Simulation summary

Within r2SCAN-D4//ωB97X-D3(BJ), the gas-phase dissociative ionization e⁻ + Ge(NMe2)3 → Ge(NMe2)2⁺ + NMe2 + 2 e⁻ (remark: not checked against measurements) is found to have a thermodynamic threshold energy at 0 K of 8.15 eV.
Within optB88-vdW//rev-vdW-DF2, the reaction SiH3Cl* → SiH3* + Cl* on Si-terminated NiSi2(111) precovered with 3.3 (EtCp) per nm² (1.54 nm² cell) (remark: the same calculation in rev-vdW-DF2 missed its lab check on clean surfaces' barriers; the layer has a lower arrangement that the search missed; the barrier may be too high, as the path starts above the reactants' lowest state; the surface itself rearranges; the search may have missed a lower arrangement of the layer) is found to have a forward barrier Ea,fwd, referenced to the adsorbed reactant of 1.45 eV and an ETS relative to the gas-phase reactant of 1.01 eV.
Within TASK, interstitial H near the interface of SiO2 on Si0.75Ge0.25(001) strained to Si (1.9 Å into the amorphous SiO2 from interface 2, bonded to 1 O at charge +1, bonded to 1 Si at charge -1) (remark: one site in one model; a metastable level in HSE06; a lower state of another sort isn't counted; the H stays a proton, with its electrons on the stack's own atoms; its depth differs with its charge; the same calculation in HSE06 missed its lab check) is found to have a Fermi level position above the Si0.75Ge0.25 VBM where the stable charge state changes between 0 and -1 of 0.16 eV.
Within r2SCAN-D4//ωB97X-D3(BJ), the gas-phase reaction of Ir(acac)(CO)2 with SiH2I2 to give IrI(CO)2 and SiH2IOC(CH3)(CHC(CH3)(O)) by ligand exchange (acac: acetylacetonate) (remark: not checked against measurements) is found to have a 298 K reaction enthalpy of 66.2 kJ/mol.
Within LAK on r2SCAN geometries, an O atom (bonded to 2 In and 1 Ga; 2.84 Å from the defect) at an O vacancy (charge +2; the missing O was bonded to 3 In and 1 Ga; nearest metals Ga at 2.1 Å, In at 2.4 Å, In at 2.6 Å, Ga at 3.2 Å and In at 3.3 Å) in amorphous In-Ga oxide (In:Ga = 2:1) (remark: such values missed their lab check; a learned potential made the glass) is found to have a ¹⁷O quadrupolar coupling constant C_Q of 4.63 MHz.
Within a mean-field microkinetic model on optB88-vdW//rev-vdW-DF2 (worse than guessing on published processes), the Mo(C6H6)2/O2 thermal ALD process for Mo on Mo(110) (doses: 10 Pa for 2 s then 100 Pa for 10 s, with 5 s purges) (remark: this model missed its lab check; the model has no sink for the precursor's carbon, so any that stays limits growth; saturation is unsure, as dense layers rebuild the surface; unlimited, CVD-like growth from an endless supply of gas, with solid C favoured; the precursor alone deposits more if its residues can form a compound) is found to have a net Mo GPC at 400 °C of 300 atoms/nm².
Within TASK on r2SCAN geometries, β-Ga2O3 (space group C2/m) doped with 6.3×10²⁰ cm⁻³ H substituting for 1.11% of the O (periodic array of neutral dopants, site beside 3 Ga (1 of them tetrahedral), at the undoped r2SCAN lattice, site symmetry m, no spin-orbit coupling) (remark: the same calculation in HSE06 missed its lab check; another form is close in energy, and other methods may prefer it) is found to have an increase in the optical gap ΔEg,opt (undoped host, rigid bands, equal electron density) of 0.781 eV, an optical effective mass of the undoped host in the rigid-band approximation at the same electron concentration of 0.406 m_0 and a bare plasma frequency ωp of the pristine host under rigid-band n-type doping to the same carrier density of 1.47 eV.
Within r2SCAN, a Ga atom (bonded to 5 O; 4.00 Å from the defect) at an O vacancy holding one H (charge -1; as H on metal; the missing O was bonded to 3 Ga; nearest metals Ga at 1.6 Å, In at 1.8 Å, Ga at 2.1 Å, Ga at 3.1 Å and Ga at 3.4 Å) in amorphous In-Ga oxide (In:Ga = 1:5) (remark: not checked against measurements; a learned potential made the glass; metals trap two of the electrons, and in HSE06 such forms are almost never as stable as charge +1; without the cell's charged background, about 0.2 eV higher per unit of positive charge; with the core hole its sign may differ) is found to have a Ga 1s BE shift (initial state only) vs. mean Ga BE of the defect-free film of -0.22 eV and an initial-state Ga 1s core-level binding energy shift relative to the same atom in the defect-free structure of -0.27 eV.
The reaction (O)2Hf(C5H5)(NMe2)* + H2O → (O)2Hf(C5H5)(OH)* + HNMe2 (co-reactant's ligand exchange; following O-H* + HfCp(NMe2)3 → O-Hf(C5H5)(NMe2)2* + HNMe2 and then O-H* + O-Hf(C5H5)(NMe2)2* → (O)2Hf(C5H5)(NMe2)* + HNMe2; the grafted Hf is bonded to three O of the surface) on hydroxylated monoclinic HfO2(-111), with 2.3 terminal OH and 2.3 bridging OH per nm² (1.31 nm² cell) was studied in HSE06-D3(BJ)//r2SCAN+rVV10 (remark: r2SCAN+rVV10 missed its lab check on barriers; the barrier may be largely the molecule's release from another site), where its activation barrier relative to the adsorbed state equals 0.93 eV, its ΔE‡ measured from the infinitely separated reactants equals -0.28 eV, its reverse activation energy from the adsorbed products equals 1.52 eV and its overall barrier height, largest energy difference between any state and a later, higher one, counting desorption equals 1.27 eV.
Within PBEsol, a coherent epitaxial Re film on Ir(110) (remark: the same calculation in r2SCAN+rVV10 missed its lab check on wetting) is found to have a layer 1 addition energy per atom, relative to the equilibrium bulk metal (negative: wets) of 0.07 eV, a formation energy per atom of monolayer 2 relative to the unstrained bulk metal of 0.13 eV, a formation energy per atom of monolayer 3 relative to the unstrained bulk metal of -0.15 eV, a formation energy of the first monolayer per unit area, from the bulk metal and the bare substrate of 0.11 J m⁻², a −E_ads per atom for the first monolayer, relative to free atoms (positive = bound) of 8.72 eV and an E_buried − E_overlayer per film atom, for the first monolayer under the top substrate layer of -0.60 eV.
the gas-phase dissociative ionization e⁻ + HfS2 → HfS + S⁺ + 2 e⁻ was studied in CCSD(T)//ωB97X-D3(BJ) (remark: not checked against measurements), where its thermodynamic threshold energy at 0 K equals 14.66 eV.
An O atom (neighbours Ga at 1.88 Å (which has 4 O), Ga at 1.93 Å (5 O), Ga at 1.98 Å (5 O)) in amorphous InGaO_x (In/Ga = 1/1) (defect-free, quenched sample 2, 1 eV broadening, energy scale calibrated to ZnO's measured peak) was studied in r2SCAN with a full core hole (remark: not checked against measurements; a learned potential made the glass), where its cross section at the 1st of 2 maxima in the O K-edge NEXAFS spectrum equals 1.21 Mb and its O K-edge XAS intensity at the top of peak 2 of 2 (as a cross section) equals 1.04 Mb.
Within r2SCAN+rVV10//rev-vdW-DF2, the reaction Rh(C2H4)2(Cp)* → Rh(C2H4)2* + (Cp)* on Al/Rh-terminated RhAl(110) (remark: this method puts whole depositions too far uphill) is found to have an energy change of the surface reaction, each species adsorbed on its own of -1.64 eV.
Within harmonic transition-state theory on optB88-vdW//rev-vdW-DF2, the reaction Sc(C2H4)Br2* → ScBr2* + C2H4* on Al/Sc-terminated Al3Sc(111) (remark: the same calculation in rev-vdW-DF2 missed its lab check on barriers) is found to have a log10 of the forward rate coefficient in s⁻¹ at 200 °C of 9.0, a log10 of the forward rate coefficient in s⁻¹ at 300 °C of 10.0, a log10 of the forward rate coefficient in s⁻¹ at 400 °C of 10.7 and a log10 of the backward rate constant in site⁻¹ s⁻¹ at 300 °C and unit coverages of 10.7.
An O atom (bonded to 1 In and 3 Zn; 2.87 Å from the defect) at interstitial H (charge -1; as H on metal; nearest metals Zn at 1.7 Å, In at 1.9 Å, Zn at 2.5 Å, Zn at 3.2 Å and In at 3.3 Å) in amorphous InZnO_x (In/Zn = 1/1) was studied in r2SCAN (remark: such values missed their lab check; a learned potential made the glass; usually not the lowest form at this charge), where its ¹⁷O quadrupolar coupling constant C_Q equals 2.72 MHz and its asymmetry ηQ of the quadrupole coupling tensor equals 0.53.
Within r2SCAN-D4//ωB97X-D3(BJ), the gas-phase dissociative electron attachment e⁻ + SiMe3(NH2) → SiMe2(NH2)⁻ + CH3 (remark: not checked against measurements) is found to have a thermodynamic threshold energy at 0 K of 2.99 eV.